r2SCAN+rVV10 predicts that a Si-on-Se substitution in zinc-blende BeSe (sublattice concentration 1/27) has a net spin moment of the cell of 2 μB and a largest spin moment on one atom of 0.485 μB.